Computed values

PET-OMat-S (machine-learned potential) predicts that Ge1 Hf3 (Pm-3n, #223) has a bulk modulus B_0 of 107 GPa. PBEsol predicts that ordered Ga0.75Al0.25P0.5As0.5 (P-4m2, #115) has a bulk modulus B_0 of 77 GPa. PET-OMAD-S (machine-learned potential) gives ordered W0.375Mo0.625N (P-3m1, #164) a bulk modulus B_0 of 355 GPa. MACE-MPA-0 (machine-learned potential) gives ordered Sn0.25Ge0.5Si0.25O2 (C2, #5) a bulk modulus B_0 of 16 GPa. PET-MAD-S 1.6 (machine-learned potential) predicts that Br3 Ca1 Hg1 (R3c, #161) has a bulk modulus B_0 of 28 GPa. MACE-MPA-0 (machine-learned potential) gives Ca1 Cu4 Li1 (Cmmm, #65) a bulk modulus B_0 of 55 GPa. PET-OMat-S (machine-learned potential) predicts that Sc6Al2CN (Fm-3m) has a bulk modulus B_0 of 101 GPa. PET-OMat-S (machine-learned potential) gives Ni1 Pd2 Pt1 Si4 (Pm, #6) a bulk modulus B_0 of 153 GPa. PET-OMat-S (machine-learned potential) predicts that bcc Fe has a bulk modulus B_0 of 123 GPa. In experiments on Fe (Im-3m), the bulk modulus is 170 GPa (α). PET-OMat-S (machine-learned potential) gives N2 W1 Zr1 (P-3m1, #164) a bulk modulus B_0 of 290 GPa. SevenNet-l3i5 (machine-learned potential) predicts that O6 Si1 Ti1 Zn2 (P4/mmm, #123) has a bulk modulus B_0 of 210 GPa. r2SCAN predicts that 2H-Si0.5Ge0.5 has a bulk modulus B_0 of 86 GPa. SevenNet-l3i5 (machine-learned potential) gives InS (Fm-3m) a bulk modulus B_0 of 47 GPa. MACE-MPA-0 (machine-learned potential) predicts that O4 P1 Ta1 (Cmmm, #65) has a bulk modulus B_0 of 136 GPa. PET-MAD-S 1.6 (machine-learned potential) gives LiPbH3 (Pm-3m) a bulk modulus B_0 of 48 GPa. PET-OMat-S (machine-learned potential) gives Cu2Tl2SSe3 (C2) a bulk modulus B_0 of 49 GPa.